Calculated properties

The complex formed by a Fe atom occupying a Ga lattice site and a Cd atom occupying a Ga lattice site (FeGa–CdGa) in wurtzite GaN (charge 0, spin 2, about C1 symmetry, nucleus: Ga with 4 N at 1.93 to 1.95 Å, 3.23 Å from the atom with the most spin) was studied in PBEsol on HSE06 geometries, where its nuclear quadrupole coupling constant (NQCC) of gallium-69 equals 9.93 MHz and its Voronoi spin population of the atom equals 0.019 electrons. The complex formed by a Li atom occupying a Ga lattice site and a F atom occupying an O lattice site (LiGa–FO) in beta-Ga2O3 (space group C2/m) (charge 0, spin 1/2, on the Ga site with 4 O at a mean 1.84 Å and the O site with 3 Ga at a mean 1.91 Å, about C1 symmetry, nucleus: Ga with 4 O at 1.82 to 1.89 Å, 1.89 Å from the atom with the most spin) was studied in PBEsol on HSE06 geometries (remark: the sign means little, as η is near 1), where its nuclear quadrupole coupling constant (NQCC) of gallium-69 equals -19.9 MHz.